formula  space group  system  functional  result
Ge1 Ta1 V1  No. 189  -  MS-B86bl  density of electronic states g(E) within roughly 0.2 eV on either side of the Fermi level 0.320 states/eV per atom; electron spin polarization in an energy window around EF -24.87 %; largest atomic spin magnetic moment 1.273 μ_B
ScTa2Ga4  I4/mmm  +0.75% biaxial strain in the (001) plane  LDA+SOC  density of electronic states g(E) within roughly 0.2 eV on either side of the Fermi level 0.396 states/eV per atom; elastic strain energy 1.820 meV/atom; ⟨σ∥⟩ (tension positive) 2.294 GPa
As3 Mo2  No. 12  +1% strain applied along the [001] axis  r²SCAN  density of electronic states g(E) within roughly 0.2 eV on either side of the Fermi level 0.365 states/eV per atom; elastic strain energy 0.690 meV/atom; stress along the uniaxial loading direction (positive for tension) 1.485 GPa
In2 Ni3 Pd2  No. 12  -  LDA  density of electronic states g(E) within roughly 0.2 eV on either side of the Fermi level 0.674 states/eV per atom